{"compound": "atomic O adsorbed on GaN(0001), with three Cl for every four top Ga atoms", "system": "coverage 0.95 per nm²", "method": "r2SCAN+rVV10", "remark": "not checked against measurements; the slab has an unscreened polarization field; a bond of the surface opens", "Ead (negative values indicate attraction to the surface) [eV]": -2.51, "E_ads (vs. ½ O2) [eV]": 0.32}
{"compound": "octafluorocyclobutane adsorbed on bare bixbyite In2O3(111)", "system": "coverage 0.56 per nm², intact", "method": "ωB97M-V//r2SCAN+rVV10", "remark": "not checked against measurements", "Ead (negative values indicate attraction to the surface) [eV]": -0.62}
{"compound": "AlMe3 adsorbed on hydroxylated hexagonal La2O3(0001), with 10.0 OH per nm²", "system": "coverage 0.83 per nm², intact", "method": "r2SCAN+rVV10", "remark": "not checked against measurements; one of several forms of this termination; counts from the monomer, though the vapour can be largely dimers; the surface is metastable, as it has a lower form; a bond of the surface opens", "Ead (negative values indicate attraction to the surface) [eV]": -2.33}
{"compound": "CO2 adsorbed on Si(111)-(1×1)-H with monolayer H termination of the top Si atoms", "system": "coverage 0.87 per nm², intact", "method": "HSE06-D3//r2SCAN+rVV10", "remark": "not checked against measurements", "Ead (negative values indicate attraction to the surface) [eV]": -0.16}
{"compound": "NMe3 adsorbed on dried amorphous SiO2, with strained, exposed Si and 1.4 free OH per nm²", "system": "coverage 0.69 per nm², intact", "method": "ωB97M-V//r2SCAN+rVV10", "remark": "the same calculation in r2SCAN+rVV10 missed its lab check; one small patch, and a learned potential made the glass; the surface is metastable, as it has a lower form", "Ead (negative values indicate attraction to the surface) [eV]": -1.87}
{"compound": "SiH2I2 adsorbed on Si-terminated HfSi(210) (axes b < c < a)", "method": "r2SCAN+rVV10//rev-vdW-DF2", "remark": "the same calculation in rev-vdW-DF2 missed its lab check; some starts fell apart, so it may be short-lived", "adsorption energy, with more negative values meaning stronger binding [eV]": -2.14, "formation energy taking HI(g), SiH4(g) and H2(g) as reference states [eV]": -3.55}
{"compound": "atomic F adsorbed on Si/Ti-terminated C54-TiSi2(131) (axes a < b < c)", "method": "optB88-vdW//rev-vdW-DF2", "remark": "the same calculation in rev-vdW-DF2 missed its lab check", "adsorption energy, with more negative values meaning stronger binding [eV]": -5.90, "E_form using HF gas and H2 gas as references [eV]": -2.10}
{"compound": "GeH4 adsorbed on bare amorphous InGaZnO4", "system": "coverage 0.86 per nm², intact", "method": "rev-vdW-DF2//r2SCAN+rVV10", "remark": "not checked against measurements; one small patch, and a learned potential made the glass", "Ead (negative values indicate attraction to the surface) [eV]": -0.51}
{"compound": "SiBr2I2 adsorbed on Si-terminated NbSi2(10-12)", "method": "RPBE//rev-vdW-DF2", "remark": "the same calculation in rev-vdW-DF2 missed its lab check", "adsorption energy, with more negative values meaning stronger binding [eV]": 0.33, "formation energy relative to HBr(g), SiH4(g), HI(g) and H2(g) [eV]": -2.14}
{"compound": "OH adsorbed on bare rutile-phase SnO2(110)", "system": "coverage 0.78 per nm², intact", "method": "HSE06-D3//r2SCAN+rVV10", "remark": "not checked against measurements; depends on the slab's thickness", "Ead (negative values indicate attraction to the surface) [eV]": -1.42}
{"compound": "SiF2 adsorbed on the clean NiAl(110) surface", "system": "coverage 1.08 per nm², intact", "method": "r2SCAN+rVV10", "remark": "this method missed its lab check", "Ead (negative values indicate attraction to the surface) [eV]": -2.54}
{"compound": "CH2 bound to hydroxylated monoclinic HfO2(-111), areal OH densities: terminal 2.3/nm², bridging 2.3/nm²", "system": "coverage 0.76 per nm², intact", "method": "HSE06-D3//r2SCAN+rVV10", "remark": "not checked against measurements; at best metastable, as a reacted form is lower in r2SCAN+rVV10; a bond of the surface opens", "Ead (negative values indicate attraction to the surface) [eV]": -2.83}
{"compound": "HfCp2Me2 adsorbed on bare monoclinic WO3(001)", "system": "coverage 0.92 per nm², intact", "method": "ωB97M-V//r2SCAN+rVV10", "remark": "not checked against measurements; at best metastable, as a reacted form is lower in r2SCAN+rVV10", "Ead (negative values indicate attraction to the surface) [eV]": -1.14}
{"compound": "NO adsorbed on Co/Si-terminated CoSi(100)", "method": "r2SCAN+rVV10//rev-vdW-DF2", "remark": "the same calculation in rev-vdW-DF2 missed its lab check; the slab's lower magnetic state isn't used", "adsorption energy, with more negative values meaning stronger binding [eV]": -2.53, "formation energy taking NH3(g), H2O(g) and H2(g) as reference states [eV]": 1.93}
{"compound": "adsorbed WCl6 on hydroxylated anatase-TiO2(001), 4.7 terminal OH/nm²", "system": "coverage 0.78 per nm², intact", "method": "HSE06-D3//r2SCAN+rVV10", "remark": "not checked against measurements; the real surface's reconstruction is left out", "Ead (negative values indicate attraction to the surface) [eV]": -0.82}
{"compound": "SiCl3CH2CHCH2 adsorbed on Ni-terminated δ-Ni2Si(100) (axes b < a < c)", "method": "RPBE//rev-vdW-DF2", "remark": "the same calculation in rev-vdW-DF2 missed its lab check", "adsorption energy, with more negative values meaning stronger binding [eV]": -0.40, "formation energy relative to CH4(g), SiH4(g), HCl(g) and H2(g) [eV]": 0.73}
{"compound": "HCl adsorbed on β-Si3N4(0001) with 6.0 Si-H and 6.0 NH per nm²", "system": "coverage 0.67 per nm², intact", "method": "rev-vdW-DF2//r2SCAN+rVV10", "remark": "not checked against measurements", "Ead (negative values indicate attraction to the surface) [eV]": -0.33}
{"compound": "Mo(CO)6 on an unpassivated Ge(100) wafer surface, p(2×2) with buckled dimers", "system": "coverage 0.78 per nm², intact", "method": "RPA@PBEsol//r2SCAN+rVV10", "remark": "not checked against measurements; at best metastable, as a reacted form is lower in r2SCAN+rVV10", "Ead (negative values indicate attraction to the surface) [eV]": -0.42}
{"compound": "tmeda adsorbed on Ni(111)", "system": "tmeda: tetramethylethylenediamine", "method": "rev-vdW-DF2", "remark": "this method missed its lab check", "adsorption energy, with more negative values meaning stronger binding [eV]": -1.58, "formation energy taking CH4(g), NH3(g) and H2(g) as reference states [eV]": 4.16}
{"compound": "thiophene adsorbed on Ru(0001), with a full layer of H in fcc hollows", "system": "coverage 0.99 per nm², intact", "method": "rev-vdW-DF2", "remark": "not checked against measurements", "Ead (negative values indicate attraction to the surface) [eV]": -0.45}
{"compound": "surface-bound CH3Br on (210)-oriented TiSi (silicon termination, axial lengths b < c < a)", "method": "RPBE//rev-vdW-DF2", "remark": "the same calculation in rev-vdW-DF2 missed its lab check", "adsorption energy, with more negative values meaning stronger binding [eV]": -0.22, "formation energy taking CH4(g), HBr(g) and H2(g) as reference states [eV]": 0.62}
{"compound": "Hf(OEt)4 adsorbed on 4H-SiC(0001), with one OH on each top Si atom", "system": "coverage 0.56 per nm², intact", "method": "ωB97M-V//r2SCAN+rVV10", "remark": "not checked against measurements; an idealized termination; counts from the monomer, though the vapour can be largely dimers; at best metastable, as a reacted form is lower in r2SCAN+rVV10", "Ead (negative values indicate attraction to the surface) [eV]": -1.34}
{"compound": "SiBr3I adsorbed on Si-terminated TaSi2(10-12)", "method": "RPBE//rev-vdW-DF2", "remark": "the same calculation in rev-vdW-DF2 missed its lab check", "adsorption energy, with more negative values meaning stronger binding [eV]": 0.34, "formation energy relative to HBr(g), SiH4(g), HI(g) and H2(g) [eV]": -2.21}
{"compound": "Al(N(CH3)2)F2 adsorbed on Al/Ir-terminated IrAl(110)", "method": "optB88-vdW//rev-vdW-DF2", "remark": "the same calculation in rev-vdW-DF2 missed its lab check", "adsorption energy, with more negative values meaning stronger binding [eV]": -2.73, "formation energy with Al(s), CH4(g), NH3(g), HF(g) and H2(g) as reference species [eV]": -4.06}
{"compound": "Zr(NMe2)4 adsorbed on hydroxylated α-Al2O3(0001), with 15.3 bridging OH per nm²", "system": "coverage 0.73 per nm², intact", "method": "ωB97M-V//r2SCAN+rVV10", "remark": "not checked against measurements", "Ead (negative values indicate attraction to the surface) [eV]": -1.50}
{"compound": "HCl(ads) on Cl-precovered Mo(110) with an Cl areal density of 5.3 × 10^14 cm⁻²", "system": "1.12 nm² cell", "method": "r2SCAN+rVV10//rev-vdW-DF2", "remark": "the same calculation in rev-vdW-DF2 missed its lab check on clean surfaces; an adsorbed state may be short-lived", "adsorption energy, with more negative values meaning stronger binding [eV]": -0.34, "E_ads − E_ads(clean surface), positive if weaker [eV]": 0.09}
{"compound": "CH3F adsorbed on hydroxylated monoclinic ZrO2(-111), with 4.5 bridging OH per nm²", "system": "coverage 0.75 per nm², intact", "method": "ωB97M-V//r2SCAN+rVV10", "remark": "not checked against measurements", "Ead (negative values indicate attraction to the surface) [eV]": -0.66}
{"compound": "benzaldehyde adsorbed on diamond(100)-(2×1), with one H on each dimer atom", "system": "coverage 0.99 per nm², intact", "method": "HSE06-D3//r2SCAN+rVV10", "remark": "not checked against measurements", "Ead (negative values indicate attraction to the surface) [eV]": -0.55}
{"compound": "IrO3* on Ir(111)", "method": "optB88-vdW//rev-vdW-DF2", "remark": "the same calculation in rev-vdW-DF2 missed its lab check", "adsorption energy, with more negative values meaning stronger binding [eV]": -3.13, "formation energy with Ir(s), H2O(g) and H2(g) as reference states [eV]": 3.17}
{"compound": "HCOOH adsorbed on Rh(111) precovered with 4.0 C per nm²", "system": "1.01 nm² cell", "method": "optB88-vdW//rev-vdW-DF2", "remark": "the same calculation in rev-vdW-DF2 missed its lab check on clean surfaces", "adsorption energy, with more negative values meaning stronger binding [eV]": -0.83}
{"compound": "ClF3 adsorbed on fluorinated wurtzite ZnO(10-10), with 11.9 F per nm²", "system": "coverage 0.75 per nm², intact", "method": "RPBE-D3//r2SCAN+rVV10", "remark": "not checked against measurements; the surface is metastable, as it has a lower form; at best metastable, as a reacted form is lower in r2SCAN+rVV10", "Ead (negative values indicate attraction to the surface) [eV]": -0.31}
{"compound": "SiI3N(CH3)2 adspecies on the Si termination of Mo3Si(110)", "method": "r2SCAN+rVV10//rev-vdW-DF2", "remark": "the same calculation in rev-vdW-DF2 missed its lab check; an adsorbate has partly split", "adsorption energy, with more negative values meaning stronger binding [eV]": -1.40, "formation energy, gas references CH4, NH3, SiH4, HI and H2 [eV]": -1.93}